First-principles data

the Ni_Si substitutional defect at the (131) twin boundary in C54-type TiSi<sub>2</sub> (solute coverage of one atom per 0.73 nm², a < b < c setting) was studied in DFT (r2SCAN) (remark: not checked against measurements), where its change in ideal work of separation per segregant atom, Rice-Wang thermodynamic model, segregant at its most favourable site on either fracture surface (negative if embrittling) equals 0.29 eV, its segregation-induced change in ideal work of fracture per unit area, solute at its most stable site on either fracture surface equals 0.06 J/m^2 and its surface segregation energy from a substitutional site in bulk TiSi<sub>2</sub>, solute at its most stable site on either fracture surface (negative if bound) equals -0.95 eV.

Y on B's site in free-standing monolayer h-BN was studied in r²SCAN+rVV10 (remark: depends on the cell's size; a lower bound, as the guest's own compounds aren't counted; not checked against measurements), where its B-rich formation energy for charge state q = 0, with yttrium supplied from its hcp metal equals 2.77 eV and its N-rich formation energy for charge state q = 0, with yttrium supplied from its hcp metal equals 0.08 eV.

Within hybrid DFT (HSE06), Y on Al's site next to a vacancy of Al in alpha-Al2O3 in R-3c (in its lowest form at each charge) (remark: not checked against measurements) is found to have a minimum eigenvalue of the elastic dipole tensor P(q = -1), electron chemical potential at the VBM (positive for a defect that expands the host) of 16.0 eV, an intermediate principal component of the defect elastic dipole in charge state -1, Fermi energy at the valence-band maximum, positive for a defect that expands the host of 27.3 eV and a highest principal component of the elastic dipole tensor, P<sub>max</sub> (charge state -1, Fermi level at the valence band maximum, positive for expansion of the host) of 34.5 eV.

Within r²SCAN+rVV10, a bilayer of PtSSe (S-Pt-Se from the bottom) on HfS2 with its upper layer shifted 7/12 of the cell's long diagonal from AbC CaB stacking (sites lettered from the bottom, anions in capitals, strained to a common lattice, AbC AbC is at 1/3) (remark: not checked against measurements) is found to have an E − E(AbC AbC) of 25.16 meV per unit cell, an interlayer spacing d (between the facing atomic planes) of 3.114 Å and an electrostatic potential jump from the vacuum below to the vacuum above of 691.4 mV.

gaseous BBr2SiCl3 was studied in ωB97X-D3(BJ), where its dipole moment equals 1.04 D.

Ni incorporated on the Si sublattice in HfSiO<sub>4</sub> in I4<sub>1</sub>/amd, no. 141 (dopant-favourable growth limit, (Δμ_Ni, Δμ_Si) = (-1.31, -7.1) eV with respect to the elements) was studied in r²SCAN with HSE06 band edges (remark: a lower state may be missing; an unsure finite-size correction; not checked against measurements), where its formation energy E<sub>f</sub> of the defect with charge -3 for a Fermi level at the top of the valence band equals 15.07 eV and its formation energy E<sub>f</sub> of the defect with charge -4 for a Fermi level at the top of the valence band equals 21.89 eV.

Within RPBE on r²SCAN geometries, vacancy-mediated migration of Pt in Hf in P6<sub>3</sub>/mmc, no. 194 (substituting for Hf, as a complex with a vacant Hf site) (remark: not checked against measurements) is found to have a migration energy in the (001) plane of 0.74 eV, an upper bound on the barrier to 3D long-range migration, E<sub>m</sub> of 0.81 eV, an E<sub>saddle</sub>,max (solute hops) − E<sub>min</sub> (solute–vacancy pair) of 0.74 eV and a vacancy–solute binding energy, positive for attraction of 0.15 eV.

Interstitial H next to interstitial H in zinc-blende GaSb in F-43m (charge 0, C1 but nearly Cs symmetry, atom: the other of the defect's two H, with 1 H as neighbours) was studied in DFT (r2SCAN), where its Einstein frequency along the stiffest axis (all other atoms fixed) equals 2941 cm^-1, its single-atom vibrational frequency along the axis of intermediate stiffness with all other atoms frozen equals 461 cm^-1 and its lowest principal Einstein frequency of the atom with the rest of the lattice held fixed equals 395 cm^-1.

H<sub>2</sub>SO<sub>5</sub> oxidation of the Ge–Ge linkage of GeH<sub>2</sub>(OH)-GeH<sub>3</sub> (a molecular model of germanium) in water (stepwise oxidation mechanism, with 3 additional explicit waters, etchant as a preformed complex at 1 M) was studied in ωB97M-V/SMD//B3LYP-D4 (remark: this method missed its lab check; B3LYP-D4 and ωB97M-V disagree, so the saddle may be misplaced; probably too high, as this functional overestimates saddles with a long O-O bond; ωB97M-V's barriers for Ge and SiGe are far above those from measured etch rates), where its effective activation Gibbs energy at 25 °C (maximum rise above the lowest preceding minimum, reactants included) equals 116.3 kJ/mol and its base-10 logarithm of the per-bond Eyring rate in s⁻¹ at 25 °C and a pre-associated etchant concentration of 1 mol L⁻¹ equals -7.6.

Within LAK on r²SCAN geometries, an In atom (bonded to 5 O at 2.07 to 2.20 Å) in amorphous In-Zn oxide (In:Zn = 2:1) (defect-free, quenched sample 5) (remark: such values missed their lab check, which had only other elements; a learned potential made the glass) is found to have a ¹¹⁵In NMR quadrupolar coupling parameter C_Q of 164 MHz.

The band of the O-H stretch of hydrogen-bonded OH bonded to Al and In (one mode per cell) at the reacting site before the step O-H* + O-AlCl2* → (O)2AlCl* + HCl (earlier: AlCl3 monomer binds at O-H and loses Cl as HCl) on a-InGaZnO<sub>4</sub> surface at a coverage of 6.9 OH/nm² (simulation cell of 1.2 nm²) was studied in r²SCAN+rVV10 (remark: such values missed their lab check in r2SCAN+rVV10; one small patch, and a learned potential made the glass; other bonds also changed, which the equation doesn't show; rough for a hydrogen-bonded group), where its anharmonic wavenumber estimated from a Morse potential equals 2748 cm^-1.

P-substituted anatase TiO<sub>2</sub> with 4 of the Ti atoms replaced and 1 removed in every 12 formula units (energetically most favorable arrangement found, stress-free cell (P1), referred to ideal anatase axes with a ≤ b, mechanically clamped single-domain response at 0 K) was studied in r²SCAN+rVV10 with PBEsol's Born charges and ε∞ (remark: this method missed its lab check; the anatase cell is partly reconstructed), where its smallest principal static dielectric constant ε<sub>s</sub>,min equals 15.6, its median eigenvalue of the static permittivity tensor ε<sub>s</sub> equals 19.4 and its static relative permittivity ε<sub>r</sub> (maximum principal value) equals 26.9.

The 21 Ga atoms in a-In–Ga–Zn–O with cation ratio In:Ga:Zn = 1:3:6 (quenched structure 8, no defects) was studied in LAK on r²SCAN geometries (remark: such values missed their lab check; a learned potential made the glass), where its ⁷¹Ga C_Q magnitude averaged over all sites equals 14.1 MHz and its mean absolute ⁷¹Ga quadrupolar coupling constant C_Q over the 20 sites coordinated by 4 O atoms equals 13.9 MHz.

Within r²SCAN ΔSCF on r²SCAN+rVV10 geometries, a Zr atom (bonded to 4 N, and to 2 O of the surface) of intact adsorbed Zr(NMe2)4 on HfO<sub>2</sub>(-111) (monoclinic, clean surface) (θ = 0.76 nm⁻²) (remark: its lab check passed, but had no case like this; its calibration, in a metal, may not carry over; less sure for a transition metal in a compound) is found to have a BE(Zr 3d5/2) relative to E<sub>vac</sub> of the surface prior to adsorption (single-line experimental calibration) of 185.79 eV.

Within r²SCAN+rVV10, the reaction In(CF3COO)2* + F* + CF3COOH(g) → In(CF3COO)3* + HF(g) at a top In atom (originally bonded to 6 F) on InF3(01-12) (1.17 nm² cell) (remark: not checked against measurements; a state may be metastable) is found to have a ligand uptake energy (negative = exothermic) of 0.27 eV.

Within hybrid DFT (HSE06), N incorporated on the S sublattice in zinc-blende ZnS (total spin moment of 0 μB in the +1 charge state and 1 μB in the 0 charge state) (remark: it has rearranged away from the named sites; the carrier changes its orbital on the way; one vibration describes it poorly; from an extrapolated curve; such barriers missed their lab check, and real ones can be far lower) is found to have a classical thermal barrier for electron capture from the 1D configuration-coordinate model, starting charge state +1 of 0.01 eV.